Computed values

rock salt CdS, (110) surface, film thickness 13.4 Å; PBEsol; E_surf: 0.72 J/m2
In2GaSbAs2 (P3m1), (11-20) surface, 6.5 Å film; PET-OMat-S (machine-learned potential); E_surf: 0.38 J/m2
tetragonal Si2W (I4/mmm), (001) surface, film thickness 3.9 Å; SevenNet-0 (machine-learned potential); E_surf: 1.50 J/m2
HfMoN2 (P-6m2), (11-20) surface, film thickness 4.4 Å; MACE-MPA-0 (machine-learned potential); E_surf: 1.65 J/m2
Al2InN2P (P3m1), (11-20) surface, film thickness 6.9 Å; PBEsol; E_surf: 0.88 J/m2
rutile MoO2 (P42/mnm), (001) surface, film thickness 4.0 Å; r²SCAN+rVV10 (remark: doubtful: it includes the strain energy of another functional's geometry); E_surf: 1.89 J/m2
AlAs2In2P (Cm), (010) surface, film thickness 6.2 Å; PBE; E_surf: 0.61 J/m2
Co2NiSi6 (P-3m1), (11-20) surface, 5.7 Å film; LDA (remark: doubtful: it includes the strain energy of another functional's geometry); E_surf: 2.09 J/m2
LuNiP (F-43m), (110) surface, film thickness 8.2 Å; PBEsol; E_surf: 1.66 J/m2
CrNi3 (P-6m2), (11-20) surface, film thickness 4.9 Å; PBEsol (remark: doubtful); E_surf: 2.88 J/m2
MoP (P-6m2), (11-20) surface, film thickness 9.7 Å; PET-OMAD-S (machine-learned potential); E_surf: 2.53 J/m2
IrO2 (P42/mnm), (100) surface, film thickness 11.3 Å; MACE-MPA-0 (machine-learned potential); E_surf: 1.75 J/m2